Calculated properties

formula, symmetry, method, remark, highest phonon wavenumber at q = 0 (without LO–TO splitting) [cm-1]
SbAsTe3, C2/m, r2SCAN+rVV10, without LO-TO splitting, 193
InAl2As3, P3m1, r2SCANh, without LO-TO splitting, 378
K3GaS3, P21/c, DFT-r2SCAN, without LO-TO splitting, 365
β-zinc diphosphate, C2/m, DFT-HSE06, without LO-TO splitting, 1136
Mg2ZrO4, C2/m, r2SCANh, without LO-TO splitting, 732
calcium titanium oxide (CaTiO3), R-3c, B3LYP, without LO-TO splitting, 828
K3SbO4, P2/c, r2SCANh, without LO-TO splitting, 651
Ag2BeSiTe4, I-4, r2SCANh, without LO-TO splitting, 432
calcium ferrite-type strontium indate, -, DFT-r2SCAN, without LO-TO splitting, 604
Cs2ZrO3, Cmcm, PBE0, without LO-TO splitting, 714
Cd(C5H3O2N2)(N3), P21/c, r2SCAN+D4, without LO-TO splitting, 3205
SrNb2O4, Pbcm, r2SCANh, without LO-TO splitting, 715